Computed values

FeAl in Imma (+3% biaxial strain in the (001) plane, other dimensions held) was studied in r2SCAN+rVV10, where its magnetic moment equals 1.15 μB/atom.

Within r²SCAN, AgCo₂Zr₂ in Immm (biaxially strained by -1.5% in the (001) plane) is found to have a magnetic moment of 0.14 μB/atom.

SnFe₅ in P3̄m1 was studied in r²SCAN, where its magnetic moment equals 2.19 μB/atom.

Within PBEsol, PtMn₂Ge in P4/mmm (uniaxial ε_[100] = -3.6%, ε_⊥ = 0) is found to have a magnetic moment of 1.18 μB/atom.